Computed values

At the r²SCAN on HSE06 geometries level, the Cl-Sc pair (Cl_{O}–Sc_{Zr}) in m-ZrO2 (charge +1, spin 1/2, on the O site with 3 Zr at a mean 2.09 Å, about C1 symmetry, nucleus: Zr with 7 O at 2.06 to 2.26 Å, 2.26 Å from the atom with the most spin) (remark: this charge is never the stable one; the isotropic part is numerically unsure by about 3 MHz; the isotropic part lacks core polarization; in a test radical the isotropic part was over 25% off the all-electron value) shows a ⁹¹Zr isotropic hyperfine coupling constant of 7.16 MHz.
According to PBEsol on HSE06 geometries, the Ga-W pair (Ga_{Hf}–W_{Hf}) in ordered Hf0.5Zr0.5O2 (No. 7) (polar orthorhombic phase, Hf and Zr in alternate (001) planes, charge -1, spin 1, about C1 symmetry, nucleus: Zr with 7 O at 2.08 to 2.29 Å, 3.38 Å from the atom with the most spin) (remark: hardly checked against measurements for such a metal; the isotropic part is numerically unsure by about 3 MHz; the isotropic part lacks core polarization) has a ⁹¹Zr isotropic hyperfine coupling constant of -6.54 MHz.